{"compound": "gas-phase dissociation Si(OMe)4 → Si(OMe)3 + OCH3", "method": "ωB97M-V//ωB97X-D3(BJ)", "remark": "not checked against measurements", "bond dissociation energy (BDE) at 0 K [eV]": 5.35}